Calculated properties

rev-vdW-DF2 gives the band of the O-H stretch of hydrogen-bonded OH bonded to Si (one mode per cell) at the reacting site after the step O-H* + Hf(MeCp)2Me(OMe) → O-Hf(MeCp)2Me* + MeOH on α-cristobalite SiO2(101) with a single-silanol density of 4.9 nm⁻² (1.6 nm² per periodic cell) (remark: not checked against measurements; the product may have lower forms) an IR intensity per cell from the dynamic dipole normal to the surface of 190 km/mol.
rev-vdW-DF2 predicts that the band of the rock of PH2 bonded to Ge (one mode per cell) at the reacting site after the step PH3(g) → PH2* + H* (at two bonded surface atoms (bare Ge and bare Ge)) on H/Si(110) (H-capped everywhere but the reacting site) (1.3 nm² per periodic cell) (remark: not checked against measurements; the product may have lower forms) has an IR intensity per cell from the dynamic dipole normal to the surface of 0.0 km/mol.
r²SCAN+rVV10 gives the band of the torsion of OH bonded to Hf (mixed with the motion of the slab's own bonds; one mode per cell) at the reacting site before the step O-H* + TaCl5 → O-TaCl4* + HCl on hydroxylated m-HfO2(-111) with 2.3 terminal and 2.3 bridging OH groups per nm² (1.3 nm² per periodic cell) (remark: not checked against measurements; less sure, as it couples to atoms that were held) an IR intensity per cell from the dynamic dipole normal to the surface of 22 km/mol.
GGA-PBEsol gives the band of the twist of CH2 bonded to C and three Mo (mixed with the antisymmetric deformation of CH3 bonded to C; rock of CH3 bonded to C; one mode per cell) at the reacting site before the step Et* → CH2=CH2* + H* (earlier: Et is adsorbed alone) on clean (110) surface of molybdenum (1.1 nm² per periodic cell) (remark: not checked against measurements) an IR intensity per cell from the dynamic dipole normal to the surface of 0.0 km/mol.
r²SCAN+rVV10 gives the band of the rock of CH3 bonded to Al (the lower in wavenumber of 2 such; one mode per cell) at the reacting site after the step AlMe3 → AlMe2* + Me* on bare Ru(0001) (1.0 nm² cell) (remark: not checked against measurements; the product may have lower forms) an IR intensity per cell from the dynamic dipole normal to the surface of 0.1 km/mol.
GGA-PBEsol predicts that the band of the symmetric N-H stretch of hydrogen-bonded NH2 bonded to Al and Hf (one mode per cell) at the reacting site after the step N-H* + N-Hf(NH2)3* → (N)2Hf(NH2)2* + NH3 (earlier: HfCl4 binds at N-H and loses Cl as HCl, then NH3 replaces the grafted group's Cl with NH2, releasing HCl (three times)) on AlN(10-10) passivated with one NH2 group on every outermost Al and one H atom on every outermost N (0.9 nm² per periodic cell) (remark: not checked against measurements; the product may have lower forms; rough, from few k-points) has a total in-plane IR intensity per cell (both components added) of 20 km/mol.
r²SCAN+rVV10 predicts that the band of the umbrella of CH3 bonded to C (one mode per cell) at the reacting site before the step O-H* + O-ZnEt* → (O)2Zn* + C2H6 (earlier: ZnEt2 binds at O-H and loses Et as C2H6) on amorphous InGaZnO4 surface model (OH coverage = 6.9 nm⁻²) (1.2 nm² per periodic cell) (remark: not checked against measurements; one small patch, and a learned potential made the glass) has an IR intensity per cell from the dynamic dipole normal to the surface of 2.4 km/mol.
rev-vdW-DF2 gives the band of the torsion of OH bonded to Hf (one mode per cell) at the reacting site before the step O-H* + O-Hf(OH)3* → (O)2Hf(OH)2* + H2O (earlier: HfCl4 binds at O-H and loses Cl as HCl, then H2O replaces the grafted group's Cl with OH, releasing HCl (three times)) on hydroxyl-terminated α-Al2O3(0001) (15.3 μ-OH/nm²) (1.4 nm² per periodic cell) (remark: not checked against measurements; less sure, as it couples to atoms that were held) an IR intensity per cell from the dynamic dipole normal to the surface of 27 km/mol.
GGA-PBEsol predicts that the band of the rock of CH2 bonded to C and N (mixed with the rock of CH3 bonded to C; one mode per cell) at the reacting site after the step Ge-H* + Hf(NEtMe)4 → Ge-NEtMe* + HfH(NEtMe)3 on hydrogen-terminated germanium (100)-(2×1) with one hydrogen atom at each end of every dimer (1.3 nm² per periodic cell) (remark: not checked against measurements; the product may have lower forms; rough, from few k-points) has a total in-plane IR intensity per cell (both components added) of 2.2 km/mol.
r²SCAN+rVV10 gives the band of the symmetric Ir-O stretch of OH bonded to two Ir (one mode per cell) at the reacting site before the step OH* → O* + H* (earlier: OH is adsorbed alone) on bare Ir(111) (1.0 nm² cell) (remark: not checked against measurements) an IR intensity per cell from the dynamic dipole normal to the surface of 5.5 km/mol.